pristine TiN(100), reaction [C2H5S]* + MoCl5 → Cl* + [C2H5S]MoCl4* at a full inhibitor layer of diethyl disulfide (bound by Et2S2 → 2 C2H5S*; 2.8 per nm²), 1.78 nm² cell, gas at 10 Pa | transition-state theory on rev-vdW-DF2//r²SCAN+rVV10 (remark: not checked against measurements; from a constrained structure, not a true saddle; its electronic state is in doubt; the adsorbed precursor is ionized, so this holds only at about one per cell; the top may be a constrained point on the way into the layer; with estimated vibrations) | log10 of the first-order rate constant for reaction of the adsorbed species, in s⁻¹, at 400 °C: 6.1
wurtzite CoO(0001) with 5.7 bridging OH per nm² (a model of cobalt's native oxide), reaction Ru(tmm)(CO)3 → Ru(tmm)(CO)2* + CO (Ru(tmm)(CO)3 = tricarbonyl(trimethylenemethane)ruthenium) at a full inhibitor layer of ethanol (bound by EtOH + OH* → C2H5O* + H2O; 5.7 per nm²), less one molecule per cell,, 1.40 nm² cell, gas at 10 Pa | transition-state theory on HSE06-D3(BJ)//r²SCAN+rVV10 (remark: not checked against measurements; from a constrained structure, not a true saddle; with estimated vibrations) | log10 of the first-order rate constant for reaction of the adsorbed species, in s⁻¹, at 250 °C: -12.7
model SiOCH: methylated a-SiO2, 2.8 Si-CH3 nm⁻², 1.4 OH nm⁻², reaction O-[C3H9Si]* + AlHMe2 → O-AlHMe* + [C3H9Si]Me (AlHMe2 = hydridodimethylaluminium) at a full inhibitor layer of (dimethylamino)trimethylsilane (bound by SiMe3(NMe2) + H* → SiC3H9* + C2H7N; 0.7 per nm²), 1.45 nm² cell, gas at 10 Pa | transition-state theory on rev-vdW-DF2//r²SCAN+rVV10 (remark: not checked against measurements; one patch of a glass that a learned potential made; the slab may have a lower form; with estimated vibrations) | log10 of the first-order rate constant for reaction of the adsorbed species, in s⁻¹, at 250 °C: -1.4
clean (111) surface of copper, reaction Si(NCO)4 → Si(NCO)3* + NCO* at a full inhibitor layer of aniline (bound by aniline → C6H6N* + ½ H2; 5.4 per nm²), 1.48 nm² cell, gas at 10 Pa | transition-state theory on rev-vdW-DF2//r²SCAN+rVV10 (remark: not checked against measurements; a surface atom is drawn up, over an unknown barrier; from a constrained structure, not a true saddle; its electronic state is in doubt; with estimated vibrations) | log10 of the first-order rate constant for reaction of the adsorbed species, in s⁻¹, at 250 °C: -19.1
amorphous HfO2 surface with an OH density of 6.7 nm⁻², reaction Ru(acac)3 → Ru(acac)2* + acac* (Ru(acac)3 = tris(acetylacetonato)ruthenium), 2.39 nm² cell, gas at 10 Pa | transition-state theory on HSE06-D3(BJ)//r²SCAN+rVV10 (remark: r2SCAN+rVV10 missed its lab check on sticking probabilities; a higher saddle may lie on the way; a lower path may exist; one patch of a glass that a learned potential made; the saddle covers only part of the step; with estimated vibrations) | log10 of the first-order rate constant for reaction of the adsorbed species, in s⁻¹, at 250 °C: -6.0
Si0.5Ge0.5(100) surface with each dimer's Si bearing OH and its Ge bearing H, on alternate sides of the dimer row, reaction Ge-H* + MoOCl4 → Ge-Cl* + MoHOCl3, 1.22 nm² cell, gas at 10 Pa | transition-state theory on optB88-vdW//r²SCAN+rVV10 (remark: r2SCAN+rVV10 missed its lab check on sticking probabilities; an electron probably moves on adsorption; one random arrangement of the alloy; with estimated vibrations) | log10 of the first-order rate constant for reaction of the adsorbed species, in s⁻¹, at 250 °C: 2.6
disordered RuO2 layer on Ru(0001), with 3.8 OH per nm² (a model of ruthenium's native oxide), reaction [C6H5N]H* + Ru(EtCp)2 → [C6H5N]Ru(EtCp)* + EtCpH (Ru(EtCp)2 = bis(ethylcyclopentadienyl)ruthenium) at a full inhibitor layer of aniline (bound by aniline + OH* → C6H6N* + H2O; 3.8 per nm²), less one molecule per cell,, 1.57 nm² cell, gas at 10 Pa | transition-state theory on rev-vdW-DF2//r²SCAN+rVV10 (remark: not checked against measurements; its electronic state is in doubt; one patch of a glass that a learned potential made; with estimated vibrations) | log10 of the first-order rate constant for reaction of the adsorbed species, in s⁻¹, at 250 °C: -17.8
clean (0001) surface of ruthenium, reaction [C6H13S]* + Ru(EtCp)2 → EtCp* + [C6H13S]Ru(EtCp) (Ru(EtCp)2 = bis(ethylcyclopentadienyl)ruthenium) at a full inhibitor layer of hexanethiol (bound by HexSH → C6H13S* + ½ H2; 5.7 per nm²), less one molecule per cell,, 1.57 nm² cell, gas at 10 Pa | transition-state theory on r²SCAN+rVV10 (remark: not checked against measurements; an inhibitor lifts off the surface, over an unknown barrier; from a constrained structure, not a true saddle; includes a rearrangement of the surface; the top may be a constrained point on the way into the layer; with estimated vibrations) | log10 of the first-order rate constant for reaction of the adsorbed species, in s⁻¹, at 250 °C: -19.4